DFT results

We ran r2SCAN ΔSCF on r2SCAN+rVV10 geometries on a surface W atom (bonded to 10 W, and to F of the adsorbate; level with the adsorbate-free surface's top heavy atom; one of 5 alike) beside reacted SF4 (split into S (on W) and 4 × F (on W)) on clean W(110) (coverage 0.88 per nm²) (remark: its lab check passed, but had no case like this; other products may be lower) and found that its binding energy of the W 4f7/2 photoemission line (zero at the Fermi level, calibrated using one measured line) is 31.34 eV, its W 4f7/2 relative binding energy (substrate line set to zero) is -0.05 eV, its initial-state component of the W 4f7/2 binding energy shift with respect to the substrate line is 0.09 eV and its W 4f7/2 core-level shift from the substrate line (final-state part only) is -0.14 eV.